r2SCAN ΔSCF on HSE06 geometries predicts that a Si atom (bonded to 1 H at 1.49 Å and 3 Si at 2.35 to 2.36 Å; 1.6 Å into the Si from the interface) in a stack of SiO2 on Si(111) (model 2) (remark: atoms' shifts narrowly missed their lab check; one small model of the interface; the frozen core made Si's shifts 12% too large in test molecules) has a core-level Si 2p binding-energy shift (relative to the mean line inside the Si) of 0.13 eV.